DFT results

r2SCAN on r2SCAN+rVV10 geometries predicts that a freestanding (100)-oriented HfO2 thin film 6 cation layers thick, cut from the ferroelectric orthorhombic Pca2_1 phase (c as the polar axis, adsorbate-free 1×2 supercell of area 51 Å² containing 2 In_Hf and 1 V_O, dopants in the first cation layer from the surface) (remark: the same calculation in r2SCAN+rVV10 missed its lab check; the doped film is only metastable; the doped film is only metastable with the dopants in the middle; includes a rearrangement of a face with the dopants in the middle) has an In dopant segregation energy referenced to the mid-film position, negative for favorable segregation of -0.662 eV per In.